r²SCAN+rVV10 predicts that the lead zirconium tantalum oxide Pb2ZrTaO6 in P4/mmm, no. 123 (remark: doubtful: it includes the strain energy of another functional's geometry) has a formation enthalpy of -2.5 eV atom⁻¹.

WC predicts that the titanium molybdenum carbide TiMoC in R3m, no. 160 has a formation enthalpy of -0.5 eV atom⁻¹.

DFT-r2SCAN gives Cs4ZnPAs in R3m a formation enthalpy of -0.6 eV atom⁻¹.

DFT-PBEsol predicts that VSiC2 in P63mc (remark: doubtful) has a formation enthalpy of 0.1 eV atom⁻¹.

DFT-PBEsol predicts that CNNbTa in Pm, no. 6 has a formation enthalpy of -0.4 eV atom⁻¹.

PET-OMAD-S (machine-learned potential) gives MgPbSSe in R3m a formation enthalpy of -0.9 eV atom⁻¹.

Experiment gives YAlO3 (perovskite, Pnma) a formation enthalpy of -3.7589 eV/atom (298 K). DFT-PBEsol predicts that yttrium orthoaluminate (YAlO3) in R3m, no. 160 has a formation enthalpy of -3.0 eV atom⁻¹.

DFT (LDA) predicts that PbCdSe2 in P-6m2 has a formation enthalpy of -0.2 eV atom⁻¹.

DFT-PBE gives the tantalum niobium antimonide TaNb2Sb3 in Cm, no. 8 a formation enthalpy of -0.1 eV atom⁻¹.

PET-OMat-S (machine-learned potential) gives the chromium manganese boride CrMnB8 in C2/m, no. 12 a formation enthalpy of -0.3 eV atom⁻¹.

DFT (LDA) predicts that NaCdP in P63mc has a formation enthalpy of -0.3 eV atom⁻¹.

DFT-r2SCAN gives Ag2PdSn intermetallic in Pm, no. 6 a formation enthalpy of -0.2 eV atom⁻¹.

PET-OMat-S (machine-learned potential) gives BiGe2SbTe5 in Cm, no. 8 a formation enthalpy of -0.1 eV atom⁻¹.

DFT-PBE gives WCo3 intermetallic in Pmmm, no. 47 (FM state) (remark: doubtful: it includes the strain energy of another functional's geometry) a formation enthalpy of 0.1 eV atom⁻¹.

DFT-PBE gives Al2As4BiIn3 in R3m, no. 160 a formation enthalpy of -0.2 eV atom⁻¹.

PBE+D3(BJ) gives N8Pb3Si3 in R3, no. 146 (remark: doubtful: it includes the strain energy of another functional's geometry) a formation enthalpy of 0.2 eV atom⁻¹.

In the lab, HfO2 (phase not stated) shows a formation enthalpy of -271.1 kcal/mol (298 K). DFT (LDA) gives HfO2 in P42/nmc a formation enthalpy of -3.9 eV atom⁻¹.

DFT-PBEsol gives cadmium metastannate (CdSnO3) in R32, no. 155 a formation enthalpy of -1.5 eV atom⁻¹.

DFT-PBE gives As3Ga5InP3 in Pm, no. 6 (remark: doubtful: it includes the strain energy of another functional's geometry) a formation enthalpy of -0.3 eV atom⁻¹.

DFT (LDA) gives Cl2OSr2 in Cmmm, no. 65 a formation enthalpy of -2.7 eV atom⁻¹.

PET-MAD-S 1.6 (machine-learned potential) gives CNNbW in Pmn21, no. 31 a formation enthalpy of -0.6 eV atom⁻¹.

As measured, ClCsO3 (R3m) has a formation enthalpy of -94.6 kcal/mol, or -0.82 eV/atom (298 K). TPSS predicts that ClCsO3 in P21/m, no. 11 (remark: doubtful: it includes the strain energy of another functional's geometry) has a formation enthalpy of -0.7 eV atom⁻¹.

DFT-PBE predicts that the vanadium cobalt boride V11CoB8 in P2/m, no. 10 has a formation enthalpy of -0.7 eV atom⁻¹.

DFT-r2SCAN gives Au2GeSiSr2 in Pmm2, no. 25 (remark: doubtful: it includes the strain energy of another functional's geometry) a formation enthalpy of -0.7 eV atom⁻¹.

SevenNet-0 (machine-learned potential) gives the yttrium scandium indium nitride YSc3InN5 in R3m, no. 160 a formation enthalpy of -1.4 eV atom⁻¹.

DFT-r2SCAN gives the chromium tungsten molybdenum nitride Cr2WMoN4 in P3m1, no. 156 (remark: doubtful: it includes the strain energy of another functional's geometry) a formation enthalpy of -0.4 eV atom⁻¹.

SevenNet-l3i5+D3(BJ) (machine-learned potential) gives HgZn3Te4 in P3m1 a formation enthalpy of -0.3 eV atom⁻¹.

DFT-PBE predicts that BrGaS in Pmmn, no. 59 (remark: doubtful: it includes the strain energy of another functional's geometry) has a formation enthalpy of -0.7 eV atom⁻¹.

vdW-DF-C09 gives Ge5N8Si in Pm, no. 6 a formation enthalpy of -0.4 eV atom⁻¹.

When Na2SnO3 (phase not stated) is measured, the formation enthalpy is -276 kcal/mol (298 K). MACE-MPA-0 (machine-learned potential) gives sodium stannate (Na2SnO3) in Cmcm, no. 63 a formation enthalpy of -1.7 eV atom⁻¹.

MACE-MPA-0 (machine-learned potential) gives the zirconium titanium oxide Zr3TiO8 in Pm-3m, no. 221 a formation enthalpy of -3.3 eV atom⁻¹.

PBE+U gives the lithium manganese hafnium fluoride LiMnHf2F11 in Cm, no. 8 a formation enthalpy of -3.8 eV atom⁻¹.